Simulation summary

With HSE12s, we obtain for hexagonal Rh2Sn3 (P6_3/mmc, No. 194) a mean density of states in a window of roughly ±0.2 eV centred on EF of 0.305 states/eV per atom.
With PET-OMat-S+D3(BJ) (machine-learned potential), we obtain for MgCd3ZnTe5 (R3m) a lowest zone-centre optic mode frequency (negative when imaginary) of 18.26 cm-1.
Calculations on a 2D form of monoclinic SiTe (C2, No. 5) (3-layer slab) with HSEsol (remark: doubtful: this k-mesh is coarse for a metal) yield an E_vac − E_VBM of 4.48 eV.
With HSE06, we obtain for a neutral N monovacancy (V_N) in tetragonal SrNi2Si2N (I4/mmm, No. 139) (30-site supercell) a mean density of states in a window of roughly ±0.4 eV centred on EF of 0.335 states/eV per atom.
Calculations on a 2D form of monoclinic Hf2TaS5Te (Cm, No. 8) (2-layer slab) with r²SCAN+D3(BJ)+SOC (remark: doubtful) yield a work function Φ of 4.85 eV.
With HSE06, we obtain for the (10-11) surface plane of zeta-V4C3 (10.0-Å-thick slab) a theoretical VBM–CBM gap of 0.00 eV.
With PBEsol, we obtain for the (010) surface plane of monoclinic In3BAs2Sb2 (Cm, No. 8) (4.2-Å-thick slab) an E_vac − E_VBM of 4.94 eV.
Calculations on La2RhSn4 (Amm2) with HSE06 (remark: doubtful: it includes the strain energy of another functional's geometry) yield an enthalpy of formation of -0.85 eV atom⁻¹.
Calculations on a neutral Ni interstitial (Ni_i) in rhombohedral SrIrNiZn (R3m, No. 160) (32-site supercell) with TM yield a mean density of states in a window of roughly ±0.4 eV centred on EF of 0.713 states/eV per atom.
Calculations on the (001) surface of Pd6AuIn5 (Immm) (20.5 Å film) with vdW-DF2 yield a work function Φ of 4.77 eV.
With PBEsol, we obtain for rhombohedral AgHg3SbO6 (R-3c, No. 167) an elastic tensor component C44 of 20.07 GPa, a polycrystalline Poisson's ratio ν (Hill average) of 0.321, a longitudinal sound velocity vl (polycrystalline) of 3.070 km/s, a polycrystalline transverse sound velocity of 1.577 km/s and a Debye temperature (elastic) of 212.2 K.
With HSE06, we obtain for the (100) surface plane of orthorhombic TiRh2 (Pnma, No. 62) (10.5-Å-thick slab) a work function Φ of 4.13 eV.
With PBEsol, we obtain for tetragonal Hf2IrRhAs2 (P-4m2, No. 115) an atomic volume of 18.3 A^3/atom.
With HSE06, we obtain for hexagonal RuIr (P-6m2, No. 187) (remark: doubtful: it includes the strain energy of another functional's geometry) an enthalpy of formation of 0.01 eV atom⁻¹.
Calculations on the (11-20) surface of Mn2Fe2Co (R3m) (3.6 Å film) with PBEsol (remark: doubtful) yield a mean density of states in a window of roughly ±0.2 eV centred on EF of 1.036 states/eV per atom, a DOS spin polarization near EF of -33.18 % and a highest spin moment of any atom of 3.233 μ_B.
Calculations on Pt substituting for Pd (site 2 of 2) in Fe3Pd2 (P4/mmm) (12.5% Pt) with r2SCAN yield a mean density of states in a window of roughly ±0.4 eV centred on EF of 0.623 states/eV per atom, a DOS spin polarization near EF of -63.03 %, a total spin moment per cell of 39.53 μ_B and a highest spin moment of any atom of 3.305 μ_B.
With rVV10, we obtain for a neutral Se-on-Te antisite in Pt3S2Se2Te2 (C2/m) (27-atom cell, from the pure elements) an E_form of -0.10 eV.
Calculations on a (11-20)-cut slab of Rh2CoAl (approx. thickness 8 Å, Pt instead of the outermost Al) with r2SCAN yield a mean density of states in a window of roughly ±0.2 eV centred on EF of 0.936 states/eV per atom, a DOS spin polarization near EF of -16.54 % and a highest spin moment of any atom of 2.116 μ_B.
Calculations on a neutral Sc-on-Ti antisite defect (Sc_Ti) in trigonal Ba3ScTi2O9 (P-3m1, No. 164) (30-site supercell) with HSE06 (remark: doubtful) yield a total spin moment per cell of 3 μ_B.
With HSE06, we obtain for the (001) surface of PuB12 (Fm-3m) (7.4 Å film) (remark: doubtful: it includes the strain energy of another functional's geometry) a surface energy σ of 4.25 J/m^2.
With TASK, we obtain for the (100) surface plane of tetragonal Mg2AgGaS4 (I-42m, No. 121) (11.4-Å-thick slab) an E_vac − E_VBM of 6.61 eV.
Calculations on tetragonal Hf5Ru3 (P4/mmm, No. 123) with r2SCAN yield a mean density of states in a window of roughly ±0.4 eV centred on EF of 0.681 states/eV per atom.
With PBEsol, we obtain for a neutral S monovacancy (V_S) (site 1 of 3) in rhombohedral HfSn3S7Se (R3m, No. 160) (supercell size: 24 atoms, reference: pure elements) an E_form of 1.38 eV.
Calculations on the (010) surface plane of monoclinic Ga4AlP3Sb2 (Cm, No. 8) (8.1-Å-thick slab) with PET-OMat-S (machine-learned potential) yield a surface energy σ of 0.55 J/m^2.
With PET-OMat-S (machine-learned potential), we obtain for NiAu4Zn3 (P4/mmm) a compression modulus of 120 GPa.
Calculations on a (100) film of Pd7Ni5 (about 11 Å thick, with Au for the outermost Ni) with r2SCAN yield a work function Φ of 4.97 eV.
With PET-MAD-S 1.6 (machine-learned potential), we obtain for rhombohedral ScZr2Rh4Zn (R-3m, No. 166) (remark: doubtful: the cell is unstable against strain in DFT) an elastic tensor component C11 of 222.0 GPa, an elastic tensor component C12 of 129.6 GPa, an elastic tensor component C13 of 111.8 GPa, an elastic tensor component C33 of 241.6 GPa and an elastic tensor component C44 of 8.10 GPa.
With TASK, we obtain for the (11-20) surface plane of rhombohedral In3Al2Sb5 (R3m, No. 160) (4.5-Å-thick slab) an E_vac − E_VBM of 5.15 eV.
Calculations on triclinic Ca3MgNb2N6 (P1, No. 1) with DD-r²SCANH yield a theoretical VBM–CBM gap of 3.11 eV.
Calculations on the (0001) surface plane of rhombohedral Au2CuZn4 (R-3m, No. 166) (13.6-Å-thick slab) with HSE06 (remark: doubtful: it includes the strain energy of another functional's geometry) yield a surface energy σ of 0.84 J/m^2.
Calculations on a substitutional P impurity at the Se site (P_Se) in a sheet of ZrSn2Se6 (sublattice concentration 1/24) with LDA (remark: doubtful: it includes the strain energy of another functional's geometry) yield a substitutional energy of 1.74 eV.
Calculations on a substitutional Mo impurity at the Cr site (Mo_Cr) in trigonal SrMnCr2O8 (P-3, No. 147) (sublattice concentration 1/6) with HSE06 (remark: not the ground state) yield a theoretical widest gap in the density of states around EF of 2.372 eV, a theoretical highest occupied to lowest unoccupied eigenvalue gap of 2.372 eV, a total spin moment per cell of 15 μ_B and a highest spin moment of any atom of 4.230 μ_B.